DFT results

Crystal; Symmetry; Case; Functional; Remark; Result; experiment
H1 Ni1 Zr3; Cmcm; -; r²SCAN; -; "shear modulus 47 GPa; Young's modulus 126 GPa"; -
tetragonal strontium molybdate; -; -; r²SCAN with independent particles and HSE06's gap; -; "Abbe number 33.4; spread of the onset of absorption between polarisations 0.09 eV; electronic permittivity by independent particles 3.82; limiting solar efficiency of a film 500 nm thick 0.0 %; absorption coefficient at 589 nm 0.00 per μm"; -
Ag2 Mg1 S1 Se3 Si1; Cm; -; phonons at Γ and the response to a field (r²SCAN); -; "static permittivity, as AMSET was given it 8.4; polar phonon's effective energy 31 meV"; -
Ba2 Ir3 O8; C2/m; -; r²SCAN with the gap of HSE06, with independent particles; -; "film's extinction coefficient k at 365 nm 0.13; film's refractive index n at 365 nm 1.96"; -
PZT 50/50; P4mm; -; HSE06 with spin-orbit coupling where it matters, averaged at 300 K; -; mean hole mass in HSE06 0.61 mₑ; -
monoclinic HfO2; P21/c; -; G0W0@r²SCAN (with r²SCAN's spin-orbit coupling added); -; "computed least direct gap by G0W0 with spin-orbit coupling 6.28 eV; computed excess of the least direct gap over the band gap by G0W0 with spin-orbit coupling 0.07 eV"; -
Cu3Si; P63/mmc; -; r²SCAN; -; formation energy -0.05 eV/atom; Cu3Si (phase not stated): formation enthalpy = -13.6 kJ/mol
Ni4 P2 Ta1 (110); P4_2/mnm; spin-restricted; r²SCAN; -; surface energy 2.05 J/m2; -
O7 Se2 V1 Zn1; P2_1/c; -; r²SCAN+U; the magnetic order is undecided; "largest atomic moment 0.72 μB; magnetisation 0.04 T; lead of parallel spins over the best other order 0.0 meV per magnetic atom"; -
Ga2 H2 La1; P-3m1; -; r²SCAN; -; "density 6.40 g/cm³; energy above competing phases -14 meV/atom; cohesive energy 3.43 eV/atom; states at Fermi level 0.16 per eV per atom"; -
wadeite-type Rb2ZrSi3O9; -; -; r²SCAN; -; computed band gap 5.64 eV; -
O6 Sn2 Zr1; P-31m; -; r²SCAN; -; bulk modulus 202 GPa; -
Pd2SnBi; Pmmn; (001) surface; r²SCAN+rVV10; -; work function 4.39 eV; -
Mg1 Te5 Zn4; I-4m2; -; r²SCAN+rVV10; -; volume 29.1 Å³/atom; -
Al1 Nd1 O6 Te1; P-31c; -; Boltzmann equation in r²SCAN; -; "share of the lattice thermal conductivity that is tunnelling between modes at 300 K by the Boltzmann equation in r2SCAN 4.31 %; ratio of the best direction's lattice thermal conductivity to the worst's at 300 K by the Boltzmann equation in r2SCAN 1.17; lattice thermal conductivity in its worst direction at 300 K by the Boltzmann equation in r2SCAN 7.06 W/(m K); mean width of the phonons, as a share of their frequency, in r2SCAN at 300 K 1.1 %; mean lattice thermal conductivity in r2SCAN at 300 K 7.87 W/(m K)"; -
Cd2 In1 Ni3; P6/mmm; -; r²SCAN; -; magnetic moment 0.00 μB/atom; -